First-principles data

Task: estimate the r²SCAN result for V4AuC2P (space group P-6m2) (on the lattice of Ta4AuC2P).
Answer: N(E) within ~0.2 eV of E_F 0.719 states/eV per atom

Task: estimate the HSE06 result for NbLuS4 (space group C2/c, monoclinic).
Answer: average volume per atom 20.9 Å³ per atom